tetragonal ordered BeTe0.75Se0.25 (No. 115), Te vacancy, 2f (0.5, 0.5, 0.26), growth limit minimizing the defect's ΔHf / r²SCAN with HSE06 band edges (remark: further charges may be stable) / midgap formation energy 3.64 eV
AgZn2GaSe4 (I-42m), Mg on Ga's site, in the growth that favours it most / r²SCAN with HSE06 band edges (remark: further charges may be stable) / midgap formation energy 0.35 eV